Computed values

1. La3Ga2Si2 in C2/m: r2SCAN meta-GGA C11 111 GPa, C12 27.9 GPa, C13 34.6 GPa, C22 112 GPa, C23 42.8 GPa, C33 125 GPa
2. Ba2Ti6O13 in C2/m: r²SCAN+U C44 74.8 GPa, C55 55.6 GPa, C66 74.4 GPa, C15 6.1 GPa, C25 2.2 GPa, C35 18.5 GPa